First-principles data

Q: What does LDA give for V5B2P in #140?
A: The D(E) averaged from about 0.4 eV below to about 0.4 eV above E_F is 0.382 states/eV per atom.

Q: What does r²SCAN+rVV10 give for neutral antisite cobalt on the titanium sublattice (Co(Ti)) in ScTi2Co3 in #123 (24-atom cell)?
A: The D(E) averaged from about 0.4 eV below to about 0.4 eV above E_F is 0.508 states/eV per atom, the DOS spin polarization near E_F is 33.00 %, the net magnetic moment of the simulation cell (spin only) is 11.03 μ_B and the largest local spin magnetic moment μ_spin is 2.098 μ_B.

Task: estimate the GGA-PBEsol result for Ca2Mg9La in #12.
Answer: D(E) averaged from about 0.4 eV below to about 0.4 eV above E_F 0.688 states/eV per atom

Q: What does LDA give for antimony substituting for cobalt (Sb(Co)) in cubic Laves phase NbCo2 (6.25% Sb)?
A: The D(E) averaged from about 0.4 eV below to about 0.4 eV above E_F is 1.468 states/eV per atom.